## gallium aluminum nitride (GaAl₃N₄) (space group Cm, #8), (010) facet, 4.7 Å thick film
DFT (PBEsol) results
mean nearest-neighbour distance: 1.834 Å
film thickness measured between the outermost atomic centers: 3.215 Å
separation of the closest pair of atoms: 1.796 Å

## La-Ac compound LaAc₃, (111) surface slab, thickness ~9 Å, Y replacing the outermost Ac atoms
DFT (PBEsol) results
mean nearest-neighbour distance: 3.546 Å
thickness d from the bottommost to the topmost atom: 5.779 Å
first-neighbor distance from a substitutional site to the film's host atoms: 3.507 Å

## NbW2CN2 (space group P-6m2), (11-20) surface, 4.3 Å film
DFT-LDA results
mean nearest-neighbour distance: 2.066 Å
film thickness measured between the outermost atomic centers: 2.776 Å
separation of the closest pair of atoms: 2.022 Å

## PdNiSi2 (space group Pmn21), (100) surface, 10.2 Å film
DFT (PBEsol) results
mean nearest-neighbour distance: 2.296 Å
film thickness measured between the outermost atomic centers: 8.385 Å
separation of the closest pair of atoms: 2.202 Å

## niobium rhenium silicide (NbReSi₄) (space group C2/m, #12), (100) facet, 15.9 Å thick film
DFT (PBE) results
mean nearest-neighbour distance: 2.549 Å
film thickness measured between the outermost atomic centers: 14.83 Å
separation of the closest pair of atoms: 2.407 Å

## In₄Ga₄Se₅S₃, two-dimensional crystal
DFT (PBE) results
mean nearest-neighbour distance: 2.481 Å
thickness d from the bottommost to the topmost atom: 5.266 Å
a-axis length: 3.855 Å
unit-cell parameter b: 13.44 Å
average distance between In and its 4 nearest neighbours: 2.639 Å
average distance between Ga and its 4 nearest neighbours: 2.497 Å

## orthorhombic InS (space group Pnnm), (001) surface, 5.9 Å film
DFT (PBEsol) results
mean nearest-neighbour distance: 2.430 Å
film thickness measured between the outermost atomic centers: 4.135 Å
separation of the closest pair of atoms: 2.356 Å

## Ag-Ga-Sn compound Ag₂GaSn (space group P-6m2, #187), (11-20) facet, 8.1 Å thick film
DFT (PBE) results
mean nearest-neighbour distance: 2.754 Å
film thickness measured between the outermost atomic centers: 6.561 Å
separation of the closest pair of atoms: 2.653 Å

## Mo-Ni compound MoNi, (001) surface slab, ~11 Å thick ({001} of the parent tetragonal lattice), outermost Mo replaced by W
DFT (PBE) results
mean nearest-neighbour distance: 2.517 Å
thickness d from the bottommost to the topmost atom: 9.219 Å
first-neighbor distance from a substitutional site to the film's host atoms: 2.446 Å

## (11-20) TiSiC₂ surface (space group P3m1, #156), 6.5 Å thick film
DFT (PBEsol) results
mean nearest-neighbour distance: 1.866 Å
film thickness measured between the outermost atomic centers: 5.096 Å
separation of the closest pair of atoms: 1.795 Å

## tin germanide (Sn₄Ge₃) (space group C2/m, #12), (001) facet, 12.3 Å thick film
DFT (PBE) results
mean nearest-neighbour distance: 2.874 Å
film thickness measured between the outermost atomic centers: 9.994 Å
separation of the closest pair of atoms: 2.783 Å

## indium phosphide (InP), (10-10) surface slab, thickness ~10 Å, Sb replacing the outermost P atoms
DFT (PBE) results
mean nearest-neighbour distance: 2.804 Å
thickness d from the bottommost to the topmost atom: 10.10 Å
first-neighbor distance from a substitutional site to the film's host atoms: 3.068 Å

## CdMnTe2 (space group P-3m1), (11-20) surface, 6.2 Å film
DFT (PBEsol) results
mean nearest-neighbour distance: 2.716 Å
film thickness measured between the outermost atomic centers: 4.597 Å
separation of the closest pair of atoms: 2.677 Å

## Sr-Bi compound SrBi₃ (space group Pm-3m, #221), (111) facet, 14.4 Å thick film
DFT (PBEsol) results
mean nearest-neighbour distance: 3.437 Å
film thickness measured between the outermost atomic centers: 11.45 Å
separation of the closest pair of atoms: 3.398 Å

## titanium nickel silicide (TiNiSi) (space group F-43m, #216), (110) facet, 9.9 Å thick film
DFT (PBE) results
mean nearest-neighbour distance: 2.353 Å
film thickness measured between the outermost atomic centers: 7.873 Å
separation of the closest pair of atoms: 2.312 Å

## (10-10) NiAs-type PtBi surface, 15.1 Å thick film
DFT (PBEsol) results
mean nearest-neighbour distance: 2.783 Å
film thickness measured between the outermost atomic centers: 13.50 Å
separation of the closest pair of atoms: 2.731 Å